Calculated properties

When a sheet of WMoS4 (+2% uniaxial strain in its plane, at right angles to a shortest lattice vector) is calculated with PBEsol, the ionisation energy is 5.88 eV.